Computed values

* Si(001)-2x1 with a chemisorbed H layer, band of the rock of SiH2 bonded to two Si (mixed with the rock of GeH2 bonded to two Si; one mode per cell) at the reacting site before the step H* + H* → H2(g) (with both atoms from the first of two neighbouring top atoms that aren't dimerised (SiH-H and GeH-H); each site atom also has an outer H), cell area 2.4 nm²: r2SCAN+rVV10 (remark: less sure, as it couples to atoms that were held) harmonic vibrational frequency 412 cm⁻¹, harmonic band position after H → D exchange 312 cm⁻¹
* CH2NH on the (110) surface of tungsten: rev-vdW-DF2 (remark: this method missed its lab check) E_ads (negative if bound) -2.82 eV, ΔEf (vs. CH4(g), NH3(g), H2(g)) -0.41 eV